Compound & Symmetry & Theory & Remark & Result \\
\hline
In3AlGa2Sb6 & P31m & PET-OMat-S (machine-learned potential) & - & elastic constant C44 18.11 GPa; Poisson's ratio (Hill average) 0.273; Vickers hardness (empirical estimate) 3.214 GPa; longitudinal speed of sound in a polycrystal 3.639 km/s; transverse speed of sound in a polycrystal 2.032 km/s; elastic Debye temperature 209.3 K \\
kappa-Fe3AlC & Pm-3m & DFT-PBE & doubtful & volume 10.6 Å³ per atom \\